Within HSE06, Sc on Ga's site next to a vacancy of N in wurtzite GaN in P63mc (charge -1, spin 1, about Cs symmetry, nucleus: N with 4 Ga at 1.94 to 1.99 Å, 4.33 Å from the atom with the most spin, mean of 2 alike) (remark: the ground state is unsure) is found to have an a_iso(¹⁴N) of 7.62 MHz, a ¹⁴N anisotropic hyperfine constant b (A∥ = a + 2b) of 0.87 MHz, a ¹⁴N NQCC of 0.18 MHz, an EFG asymmetry parameter η of 0.72, a spin density integrated over the atom's Voronoi cell of 0.035 electrons and a net s-electron spin within the atom's projector augmented-wave sphere of 0.005 electrons.
A Co substitutional on B (CoB) in c-boron nitride (charge +1, spin 1/2, about Cs symmetry, nucleus: N with 3 B at 1.52 to 1.56 Å and 1 Co at 1.74 Å, 1.74 Å from the atom with the most spin) was studied in DD-PBE0 on HSE06 geometries, where its a_iso(¹⁴N) equals 10.2 MHz, its ¹⁴N anisotropic hyperfine constant b (A∥ = a + 2b) equals 8.19 MHz, its ¹⁴N NQCC equals -0.77 MHz and its spin density integrated over the atom's Voronoi cell equals 0.117 electrons.
Mg on Al's site next to Ti on Al's site in wurtzite AlN in P63mc (charge +1, spin 1/2, about Cs symmetry, nucleus: N with 4 Al at 1.89 to 1.90 Å, 2.9 Å from the atom with the most spin, mean of 2 alike) was studied in HSE06, where its a_iso(¹⁴N) equals 2.56 MHz, its ¹⁴N anisotropic hyperfine constant b (A∥ = a + 2b) equals 3.25 MHz, its ¹⁴N NQCC equals 0.39 MHz, its EFG asymmetry parameter η equals 0.17, its spin density integrated over the atom's Voronoi cell equals 0.057 electrons and its net s-electron spin within the atom's projector augmented-wave sphere equals 0.002 electrons.
Within PBEsol on HSE06 geometries, Hg on Si's site in beta-Si3N4 in P63/m (charge +1, spin 3/2, about C1 symmetry, nucleus: N with 2 Si at 1.74 Å and 1 Hg at 2.13 Å, with the most spin) (remark: the ground state is unsure) is found to have an a_iso(¹⁴N) of 8.70 MHz, a ¹⁴N anisotropic hyperfine constant b (A∥ = a + 2b) of 6.92 MHz, a ¹⁴N NQCC of 1.51 MHz and a spin density integrated over the atom's Voronoi cell of 0.655 electrons.